Calculated properties

[RPBE] B2 ScCu (remark: not checked against measurements): product of bulk resistivity and electron mean free path, ρ₀λ, for constant mean free path = 9.98 ×10⁻¹⁶ Ω m²
[rev-vdW-DF2//r2SCAN+rVV10] Cu(111) (clean surface), reaction [CH3S]* + HfCl4 → Cl* + [CH3S]HfCl3 at a full inhibitor layer of methanethiol (bound by MeSH → CH3S* + ½ H2; 6.1 per nm²), less one molecule per cell,, 1.48 nm² supercell (remark: not checked against measurements): ΔE_rxn (separated reactants → separated products) = 0.63 eV